DFT results

rhombohedral KYO2 [R-3m] by r²SCAN+rVV10 → total magnetic moment per atom 0.00 μB/atom
MnCo4Al3 [Im-3m] by DFT (r2SCAN) → shear elastic modulus 113 GPa, Young's modulus of elasticity 282 GPa
monoclinic ordered IrAs0.5P1.5 [P21] by r²SCAN+rVV10 → formation energy from the elements -0.76 eV/atom
tetragonal NaLiHgO2 [P4/nmm] by DFT (r2SCAN) → formation energy from the elements -1.28 eV/atom
cubic HfCuIn [F-43m] by DFT (PBEsol) → volume per atom 19.1 Å^3/atom
hexagonal pentavanadium trisilicide by DFT (r2SCAN) → formation energy from the elements -0.58 eV/atom; vs experiment: V5Si3 (I4/mcm): formation enthalpy -401.7 kJ/mol
BaCa2MnPHF4 [R3m] by DFT (r2SCAN) → total magnetic moment per atom 0.00 μB/atom
tetragonal YFe2B2 [I4/mmm], double counting: fixed, bands: pbesol, kelvin: 600 by PBEsol+DMFT at 600 K with a fixed double counting, paramagnetic → DMFT gap in the paramagnetic phase 0.0 eV, DMFT mass renormalization 1.92, coefficient of the T-linear electronic heat capacity per formula unit in DMFT 33.2 mJ/(mol K²), DMFT long-time local moment along one axis in the paramagnetic state, maximum over sites 0.75 μB, largest unscreened (instantaneous) local moment along one axis within DMFT 1.88 μB
Chevrel-phase NiMo6Te8 [P-1] by DFT (r2SCAN) → total magnetic moment per atom 0.00 μB/atom
rhombohedral MgTe (magnesium telluride) [R3m] by r²SCAN+rVV10 → computed bandgap energy 1.61 eV; vs experiment: MgTe (phase not stated): band gap 3.5 eV (approximate value)
monoclinic W2Al4Si [C2/m] by DFT (r2SCAN) → compression modulus 175 GPa
CsFeSiO4 [Pmc21] by hybrid DFT (HSE06) → computed bandgap energy 4.58 eV
orthorhombic YCoGe [Pnma] by DFT (PBEsol) → compression modulus 120 GPa
rhombohedral ordered Zr0.5Ti0.5Mn2(21-31) surface [R3m] by DFT (r2SCAN) → surface energy per unit area 2.04 J/m²
2H-niobium(IV) selenide by r²SCAN+rVV10 → formation energy from the elements -1.01 eV/atom
triclinic ZnFeAuSe3 [P1] by r²SCAN+rVV10 → total magnetic moment per atom 0.01 μB/atom